Task: estimate the GGA-PBEsol result for GaAlNAs (space group P3m1) (+3% uniaxial strain along [1-100]).
Answer: a-axis lattice constant 3.632 Å, unit-cell parameter c 5.969 Å, mass per unit volume 4.629 g/cc, average nearest-neighbor distance ⟨d$_{NN}$⟩ 2.052 Å, shortest As–X distance (X in the first shell) 2.351 Å and maximum first-shell bond length around arsenic 2.442 Å

Task: estimate the GGA-PBEsol result for Hf$_2$P (space group P-62m) (in the Ti$_2$P lattice).
Answer: average DOS within approximately ±0.2 eV of the Fermi level 0.479 states/eV per atom

Task: estimate the PBE0 result for alpha-lithium nitride (+3% (10-10) biaxial strain, out-of-plane dimension fixed).
Answer: computed E$_g$ (direct) 2.679 eV

Task: estimate the GGA-PBEsol result for HfZr$_2$TiSe$_8$ (space group R3m) (external pressure of 2 GPa).
Answer: relative change in volume ΔV/V$_0$ -2.375 %

Task: estimate the BLYP result for a sheet of molybdenum disulfide (MoS$_2$) (in-plane ε$_{xx}$ = ε$_{yy}$ = +2.4%).
Answer: m$_e$* 0.43 mₑ

Q: What does GGA-PBE give for B2 nickel monoaluminide (in the RuAl lattice)?
A: The average DOS within approximately ±0.2 eV of the Fermi level is 0.483 states/eV per atom and the maximum site-projected spin moment is 0.000 μB.

Task: estimate the GGA-PBEsol result for hexagonal sodium antimonide (space group P6$_3$/mmc).
Answer: lowest ω$_{opt}$(Γ) (< 0 if imaginary) 46.50 1/cm

Q: What does PET-OMAD-S (machine-learned potential) give for Ta$_4$VC$_5$ (space group I4/mmm) (+2% [100] uniaxial strain)?
A: The E$_{strain}$ is 4.652 meV atom⁻¹ and the uniaxial stress (+ tensile, − compressive) is 7.179 GPa.

Q: What does rSCAN give for Ge$_4$SSe$_3$ (space group Pm) (under biaxial strain of +2.4% in the (001) plane)?
A: The harmonic average of the effective mass of holes over crystal directions is 0.526 mₑ.

Task: estimate the PBE+D3(BJ) result for WS2 (space group P63/mmc) (-2% biaxial strain in the (0001) plane).
Answer: static dielectric constant 12

Task: estimate the HSE06 result for manganese telluride (MnTe) (space group Fm-3m) (remark: not the ground state).
Answer: maximum site-projected spin moment 4.538 μB
As measured, MnTe (NiAs type, P63/mmc) has an ordered moment of 5 μB (for Mn).

Task: estimate the PET-MAD-S 1.6 (machine-learned potential) result for CsCuF$_2$ (space group R-3m).
Answer: E$_{form}$ -1.8 eV per atom